Computed values

PET-MAD-S 1.6 (machine-learned potential) predicts that C₂GeHgZr₄ in P-6m2 has a cell volume per atom of 17 Å³ per atom.
DFT (LDA) predicts that La₂O₆PbSn in R-3 has a Debye temperature ΘD from the average sound velocity of 314.9 K.